Computed values

crystal	symmetry	system	method	result
gallium mononitride	-	under biaxial strain of -1% in the (0001) plane	PBEsol	total energy per atom referenced to zero strain 3.204 meV per atom; direction-averaged in-plane stress σ_ip (positive for tension) -4.459 GPa
RuMoN2	R-3m	-	PBE	second-order elastic constant C13 241.0 GPa; second-order elastic constant C33 417.1 GPa; second-order elastic constant C44 102.0 GPa; VRH Poisson's ratio 0.390; longitudinal wave speed c_L in a polycrystal 6.718 km s⁻¹; transverse acoustic velocity v_T in polycrystalline form 2.850 km s⁻¹
Cd4SSeTe2	P-42m	-	PET-OMat-S+D3(BJ) (machine-learned potential)	Voigt–Reuss–Hill shear modulus 12.69 GPa; E_Hill 34.89 GPa; second-order elastic constant C11 57.22 GPa; second-order elastic constant C12 42.36 GPa; second-order elastic constant C13 41.15 GPa; second-order elastic constant C33 55.13 GPa
AuMn	Pm-3m	at the lattice parameters of VMn	PBE	magnetization M 1.65 μB per atom